DFT results

tetragonal lithium thallium magnesium fluoride (LiTlMgF₆) (space group P4₂nm, #102) / r2SCAN shifted to the HSE06 gap / RI (long-wavelength limit): 1.52 / high-frequency dielectric constant: 2.30 / optical constant n at 589 nm: 1.53 / Δn (long-wavelength limit): 0.036 / birefringence at a wavelength of 589 nm: 0.037 / Abbe number V_d: 51
Mn(N2H5)2(SO4)2 (space group P-1) / r2SCAN+U+rVV10 shifted to the HSE06 gap / RI (long-wavelength limit): 1.61 / high-frequency dielectric constant: 2.59 / optical constant n at 589 nm: 1.62 / Δn (long-wavelength limit): 0.019 / birefringence at a wavelength of 589 nm: 0.020 / Abbe number V_d: 76
trigonal potassium sodium osmium fluoride (KNaOsF₆) (space group P312, #149) / r2SCAN shifted to the HSE06 gap / RI (long-wavelength limit): 1.45 / high-frequency dielectric constant: 2.11 / optical constant n at 589 nm: 1.47 / Δn (long-wavelength limit): 0.019 / birefringence at a wavelength of 589 nm: 0.028 / lowest photon energy with direct absorption coefficient α_dir ≥ 1 μm⁻¹: 2.35 eV
MgMn2(PO4)2F2 (space group P1) / r2SCAN+U shifted to the HSE06 gap / RI (long-wavelength limit): 1.74 / high-frequency dielectric constant: 3.03 / optical constant n at 589 nm: 1.79 / Δn (long-wavelength limit): 0.122 / birefringence at a wavelength of 589 nm: 0.135 / Abbe number V_d: 18
Cs6HCl2F3 (space group C2/m) / r2SCAN+rVV10 shifted to the HSE06 gap / RI (long-wavelength limit): 1.59 / high-frequency dielectric constant: 2.53 / optical constant n at 589 nm: 1.61 / Δn (long-wavelength limit): 0.012 / birefringence at a wavelength of 589 nm: 0.014 / Abbe number V_d: 41
cuspidine-type Sr₄Si₂O₇F₂ / r2SCAN shifted to the HSE06 gap / RI (long-wavelength limit): 1.60 / high-frequency dielectric constant: 2.55 / optical constant n at 589 nm: 1.61 / Δn (long-wavelength limit): 0.007 / birefringence at a wavelength of 589 nm: 0.008 / Abbe number V_d: 67
Pb2Hg4O(NO3)6 (space group Fd-3m) / r2SCAN shifted to the HSE06 gap / RI (long-wavelength limit): 1.89 / high-frequency dielectric constant: 3.56 / optical constant n at 589 nm: 1.94 / Abbe number V_d: 23 / lowest photon energy with direct absorption coefficient α_dir ≥ 1 μm⁻¹: 3.75 eV / calculated absorption edge offset above E_g: 0.26 eV
monoclinic manganese tin chloride (Mn₅SnCl₁₂) (space group C2/m, #12) / r2SCAN+U+rVV10 shifted to the HSE06 gap / RI (long-wavelength limit): 1.90 / high-frequency dielectric constant: 3.59 / optical constant n at 589 nm: 1.94 / Δn (long-wavelength limit): 0.066 / birefringence at a wavelength of 589 nm: 0.072 / Abbe number V_d: 28
orthorhombic ScAuGeS₃ (space group Cmcm, #63) / r2SCAN shifted to the HSE06 gap / RI (long-wavelength limit): 3.38 / high-frequency dielectric constant: 11.4 / optical constant n at 589 nm: 4.56 / Δn (long-wavelength limit): 0.228 / birefringence at a wavelength of 589 nm: 0.739 / lowest photon energy with direct absorption coefficient α_dir ≥ 1 μm⁻¹: 1.66 eV
orthorhombic Ca₃GeO (space group Pnma, #62) / r2SCAN shifted to the HSE06 gap / RI (long-wavelength limit): 3.46 / high-frequency dielectric constant: 12.0 / optical constant n at 589 nm: 3.39 / Δn (long-wavelength limit): 0.016 / birefringence at a wavelength of 589 nm: 0.033 / lowest photon energy with direct absorption coefficient α_dir ≥ 1 μm⁻¹: 0.70 eV
orthorhombic rubidium molybdenum oxide (Rb₃MoO₄) (space group Pmn2₁, #31) / r2SCAN+U+rVV10 shifted to the HSE06 gap / RI (long-wavelength limit): 1.81 / high-frequency dielectric constant: 3.26 / optical constant n at 589 nm: 1.89 / Δn (long-wavelength limit): 0.029 / birefringence at a wavelength of 589 nm: 0.014 / lowest photon energy with direct absorption coefficient α_dir ≥ 1 μm⁻¹: 2.07 eV
NaCaF3 (space group Pnma) / r2SCAN shifted to the HSE06 gap / RI (long-wavelength limit): 1.39 / high-frequency dielectric constant: 1.93 / optical constant n at 589 nm: 1.40 / Δn (long-wavelength limit): 0.006 / birefringence at a wavelength of 589 nm: 0.006 / Abbe number V_d: 97